DFT results

Calculations on LiCdBO3 (space group P-6) with r²SCAN, averaged at 300 K yield a ⟨mh*⟩ of 2.18 m_0. Calculations on Rb2Hg3Se4 (space group C222) with r²SCAN+rVV10 yield an atomic volume of 30.1 A^3/atom.